With DFT-r2SCAN, we obtain for RhAgCu (P3m1) (remark: doubtful: it includes the strain energy of another functional's geometry) a heat of formation of 0.1 eV/atom.
With PET-OMat-S (machine-learned potential), we obtain for HfZrO$_{4}$ (HZO) (I$\bar{4}$m2) (remark: without LO-TO splitting) a top zone-centre optical mode of 621 cm-1.